Computed values

PtHg5 (space group #189)
functional: DFT (PBEsol)
computed band-gap energy: 0.0 eV

C4N4O4Ge (space group #14)
functional: r²SCAN+D3(BJ)
crystal density: 2.189 g/cm3
mean nearest-neighbour (NN) spacing: 1.226 angstrom
cell length a: 11.01 angstrom
b lattice parameter: 7.276 angstrom
c-axis lattice parameter: 9.143 angstrom
lattice angle β of the conventional cell: 94.21 °

SrCaPd2In4Si2 (space group #5)
functional: r2SCAN meta-GGA
crystal density: 6.386 g/cm3
mean nearest-neighbour (NN) spacing: 2.731 angstrom
cell length a: 6.187 angstrom
b lattice parameter: 11.74 angstrom
c-axis lattice parameter: 6.135 angstrom
lattice angle β of the conventional cell: 92.39 °

SrMnIn3 (space group #221), under uniaxial strain of +2% in the [001] direction
functional: vdW-DF-cx
largest local magnetic moment (spin contribution): 2.728 μB

Sr5SSe4 (space group #71)
functional: r2SCAN meta-GGA
formation energy: -2.4 eV per atom

Mo2SbTe3 (space group P-3m1)
functional: rev-vdW-DF2
mean density of states in a window of roughly ±0.4 eV centred on E_F: 0.787 states/eV per atom

HfZr2Pt4Bi4 (space group #5)
functional: r2SCAN meta-GGA
remark: doubtful
computed band-gap energy: 0.5 eV

TlSe-type InGaSe2 (space group I4/mcm), at 0.5 GPa
functional: N12
volume per atom: 25 Å^3/atom

cubic K2SnCl6 (space group Fm-3m), -1% biaxial strain in the (001) plane
functional: DFT (PBEsol)
strain energy E_s: 0.679 meV per atom
mean in-plane stress (negative in compression): -0.243 GPa

La2ScAlO6 (space group #187)
functional: HSE06 hybrid DFT
computed band-gap energy: 3.0 eV

RuPd3Ge4 (space group #6), (001) in-plane biaxial strain of +1%
functional: DFT-LDA
mean density of states in a window of roughly ±0.2 eV centred on E_F: 0.390 states/eV per atom

Mo4Ir3Ni3 (space group #156)
functional: DFT-LDA
mean density of states in a window of roughly ±0.2 eV centred on E_F: 1.262 states/eV per atom
degree of spin polarisation around E_F: -0.89 %
largest local magnetic moment (spin contribution): 0.081 μB

Hg2Cd2S3Te (space group #8)
functional: SevenNet-l3i5 (machine-learned potential)
volume per atom: 29 Å^3/atom

Y2AuMg (space group #225), (111) in-plane biaxial strain of -1%
functional: HSE06 hybrid DFT
mean density of states in a window of roughly ±0.2 eV centred on E_F: 0.563 states/eV per atom
⟨v_F⟩: 5.512 10⁵ m/s

PN2Cl5 (space group P1)
functional: rev-vdW-DF2
remark: doubtful
average electron effective mass: 2.87 m_e

Sn4P5 (space group #12)
functional: WC
remark: doubtful: it includes the strain energy of another functional's geometry
formation energy: 0.1 eV per atom